* Sr2LaIn (space group Fm-3m): PBE+D3(BJ)+SOC calculated Eg 0.00 eV
* ordered In₀.₅Al₀.₅Te, 2D form: HSE06@PBE calculated Eg 2.10 eV